Calculated properties

When neutral $\mathrm{V_{C}}$ in PbZr$_{2}$C MAX phase (in the carbon-rich limit) is calculated with r²SCAN, the formation enthalpy is 3.24 eV.

We ran a learned potential, harmonic, on a structure that the potential relaxed and DFT didn't on Cd$_{7}$Mg$_{8}$PbO$_{16}$ (space group P-1) and found that its lowest Γ-point optical phonon frequency from a machine-learned potential (negative if imaginary) is 81 cm^-1, its ML-potential frequency of the top Gamma-point phonon excluding the LO shift is 543 cm^-1, its phonon ω$_{min}$ over cell-doubling q (ML potential, < 0 if imaginary) is 62 cm^-1, its most negative phonon frequency (MLIP, 0 if no imaginary modes) is 0 cm^-1, its highest phonon wavenumber calculated with a machine-learning force field is 627 cm^-1 and its average vibrational frequency calculated with a machine-learned force field is 297 cm^-1.

When zinc orthotitanate (space group P4$_{3}$22) is calculated with DD-r2SCANH with spin-orbit coupling, the computed electronic band gap is 4.81 eV. Measurements on Zn2TiO4 (cubic inverse spinel, Fd-3m) find an optical gap of 3.56 eV (direct Tauc plot, phase assigned within multiphase powder, diffuse reflectance Tauc plot).

When IrInO$_{4}$ (space group P2/c) is calculated with r2SCAN+rVV10, the theoretical density is 8.81 g/cm3, the energy relative to competing phases is 82 meV atom⁻¹, the cohesive energy E$_{c}$ is 4.82 eV atom⁻¹ and the electronic density of states at the Fermi level N(E$_{F}$) is 0.36 per eV per atom.

We ran r²SCAN on terbium cobaltite (space group Pnma) (remark: 4f moments left out) and found that its magnetic moment is 0.00 μB per atom.

When rock-salt scandium antimonide(100) is calculated with BEEF-vdW, on RPBE's structures, the BEEF-vdW oxygen adsorption energy E$_{ads}$ is -0.51 eV.

When Ruddlesden–Popper Al$_{2}$Nd$_{2}$SrO$_{7}$ is calculated with HSE, the formation enthalpy is -3.31 eV atom⁻¹.

We ran r²SCAN on the (001) surface of AgAsO2 (space group C2) and found that its IP is 5.24 eV.

When TiP-type zirconium monoarsenide(10-11) is calculated with r2SCAN+rVV10, the E$_{surf}$ is 1.58 J/m2.

When InI$_{2}$Br(001) (space group P1) is calculated with r2SCAN+rVV10, the E$_{surf}$ is 0.10 J/m2.

We ran r²SCAN on Pt$_{2}$Co$_{5}$(001) (space group C2/m) and found that its E$_{surf}$ is 2.03 J/m2.

We ran r²SCAN on half-Heusler LuNiSb (space group F-43m) (remark: another defect is cheaper) and found that its energy cost of the most favourable interchange of two atoms of different species is 6.70 eV.